crystal  space group  theory  result
CsBaH3  Pm-3m  PBEsol+SOC  directionally averaged hole effective mass (harmonic mean) 0.663 m_e
MoPd2  Cmcm  DFT (PBEsol)  formation energy -0.14 eV atom⁻¹